InGaZnO4 in the amorphous state, O atom (bonded to 2 In and 1 Ga; 1.43 Å from the defect) at interstitial H (charge +1; as a hydroxyl; nearest metals Ga at 2.3 Å, In at 2.7 Å, In at 2.8 Å, Ga at 2.8 Å and In at 3.0 Å) by HSE06 on r2SCAN geometries (remark: such values missed their lab check; a learned potential made the glass) => ¹⁷O NMR quadrupolar coupling parameter C_Q 3.43 MHz